First-principles data

Within r²SCAN+D3(BJ)-ATM, V(O)× in AcScO3 (space group R-3c, no. 167) (relative to the pure elements, supercell of 40 atoms) is found to have a ΔEf of 6.9 eV.

Cl substituting for S in rock-salt LuS (space group Fm-3m) (12.5% Cl) was studied in DFT-PBEsol, where its a-axis length equals 5.326 Å, its ⟨dNN⟩ (dopant site, 6-fold coordination) equals 2.826 Å and its volume change per atom equals 1.134 %.

Hf4NiAl (space group P4/mcc, no. 124) was studied in PET-OMat-S (machine-learned potential), where its softest optical mode frequency at q = 0 (negative if unstable) equals 62.00 1/cm.

The (1 0 0) face of Ba2RhPdGa (space group P4/nmm, no. 129) (slab thickness = 8.9 Å) was studied in vdW-DF2, where its electron work function equals 2.2 eV.